C (space group Fd$\bar{3}$m, no. 227), Cd$_{C}$ center, +1 charge state with 3 unpaired e⁻ / HSE06 hybrid DFT (remark: its small supercell probably lowers the symmetry; from a small supercell, whose images affect the defect strongly) / Cd–C distance to the 4 nearest C neighbors 1.91 angstrom / harmonic cadmium–carbon stretch constant for the 4 closest carbon atoms 25.1 eV/Å²
a-HfO$_2$ with a surface OH coverage of 6.7 per nm², tricarbonyl(trimethylenemethane)ruthenium adsorbed on a full inhibitor layer of ethanol (bound by EtOH + OH* → C2H5O* + H2O; 5.9 per nm²), less one molecule per cell,, 1.19 nm² of surface per supercell / HSE06-D3(BJ)//r²SCAN+rVV10 (remark: not checked against measurements; one patch of a glass that a learned potential made) / adsorption energy for molecular (undissociated) adsorption, negative if favorable -0.69 eV
gas-phase electron-impact dissociative ionization SOCl$_2$ + e⁻ → O⁺ + SCl$_2$ + 2e⁻ / ωB97M-V//ωB97X-D3(BJ) (remark: not checked against measurements) / thermodynamic threshold (T = 0 K) 18.10 eV
α-cristobalite SiO2(101) with 4.9 single silanols per nm², loss peak (mostly the rock of CH3 bonded to N) in the infrared difference spectrum (after less before, reacting groups only, field normal to the surface, 20 cm-1 line width) of the step O-Hf(C5H5)(NMe2)2* → O-HfH(C5H5)(NMe2)* + MeN=CH2 (earlier: HfCp(NMe2)3 binds at O-H and loses NMe2 as HNMe2), 1.6 nm² cell / r²SCAN+rVV10 (remark: such values missed their lab check in r2SCAN+rVV10; the product may have lower forms) / vibrational frequency in the harmonic approximation 1160 cm^-1
romarchite (SnO), C$_{i}$ center / r²SCAN+rVV10 / Q$_{Bader}$(C), q = -2 -1.62 e
the reaction Ir(MeCp)* → Ir(cyclo[C(CH2)CHCHCHCH])* + H* on Ir(211) / harmonic transition-state theory on r²SCAN+rVV10//rev-vdW-DF2 (remark: the same calculation in rev-vdW-DF2 missed its lab check on barriers) / base-10 logarithm of the forward reaction rate constant in s⁻¹ at 200 °C 7.9 / base-10 logarithm of the forward reaction rate constant in s⁻¹ at 300 °C 8.7 / base-10 logarithm of the forward reaction rate constant in s⁻¹ at 400 °C 9.2 / log10 k$_b$ (s⁻¹ per site, unit coverages) at 300 °C -0.9
interstitial O at the asymmetric 35.4° grain boundary (1 -4 1)/(-11 -4 5) (Σ27) in bcc Mo, site ranked 83 of 87 from the most stable by a learned potential, 0.79 solute atoms per nm² / PBEsol + Landauer transport (remark: the same calculation in r2SCAN missed its lab check on pure metals' clean boundaries; it moved off that site as it relaxed) / excess specific resistance relative to the clean boundary 0.040 fΩ m² / AR 0.949 fΩ m² / 1 − T̄ for electrons incident from the (1 $\bar{4}$ 1) grain (T̄ = mean transmission probability) 54.8 % / 1 − T̄ for electrons incident from the ($\bar{1}$1 $\bar{4}$ 5) grain (T̄ = mean transmission probability) 54.1 % / Landauer conductance per unit area 0.5738 ×10¹⁵ S/m²
Y2CoGa8 (space group P4/mmm), r2SCAN structure / r2SCAN meta-GGA / ρλ along the a axis at constant λ 11.3 ×10⁻¹⁶ Ω m² / c-axis ρ₀λ figure of merit in the constant-mean-free-path approximation 31.6 ×10⁻¹⁶ Ω m² / ρλ product (constant mean free path, from the direction-averaged conductivity) 14.4 ×10⁻¹⁶ Ω m²